Calculated properties

## Cs2LiPSe4 (Fddd)
the study of doping limits (r2SCAN, against HSE06's band edges) results
n-type doping limit below the conduction-band bottom: 0.555 eV

## Ag2BeGeS4 (I-4)
r2SCAN+rVV10 results
shear modulus: 20 GPa
Young's modulus: 55 GPa

## Ag2CuPSe4(121) surface (I-4)
DFT (r2SCAN) results
remark: may be polar
surface energy: 0.3 J/m²

## Hg3TeSe2 (Imm2)
DFT (r2SCAN) results
shear modulus: 14 GPa
Young's modulus: 37 GPa

## TiGe(210) surface (Pnma)
RPBE results
adsorption energy of H by RPBE: 0.00 eV
adsorption energy of OH by RPBE: -0.73 eV
adsorption energy of H less that of OH by RPBE: 0.74 eV

## BaPdTl3 (I4mm), (112) surface
RPBE results
remark: on the Tl side of (112), next to Ba, Pd and Tl
energy of H2's fragments side by side in RPBE: 0.34 eV

## α-NbPt3(102) surface
r2SCAN+rVV10 results
surface energy: 2.6 J/m²

## perovskite CaSnO3
DFT (r2SCAN) results
density: 5.55 g/cm³
energy above competing phases: -24 meV/atom
cohesive energy: 5.27 eV/atom
lab value: density = 5.572 g/cm³ (perovskite type, X-ray cell volume)

## GdBiSe3 (R3m)
hybrid DFT (HSE06) results
computed least direct gap: 1.72 eV
computed band gap with spin-orbit coupling: 0.97 eV

## Sr23PdNb4O32 (Cm)
DFT (r2SCAN) results
shear modulus: 51 GPa
Young's modulus: 127 GPa

## YRh5(30-31) surface (P6/mmm)
DFT (r2SCAN) results
surface energy: 1.9 J/m²

## Bi2Fe4O9 (Pbam)
a learned potential, on slabs that it relaxed and DFT didn't results
mean surface energy of the equilibrium shape, from slabs that a learned potential relaxed and DFT didn't: 1.03 J/m²
share of the equilibrium shape on its main form of face, from slabs that a learned potential relaxed and DFT didn't: 24 %
flatness of the equilibrium shape, from slabs that a learned potential relaxed and DFT didn't: 1.04
elongation of the equilibrium shape, from slabs that a learned potential relaxed and DFT didn't: 1
sphericity of the equilibrium shape, from slabs that a learned potential relaxed and DFT didn't: 0.93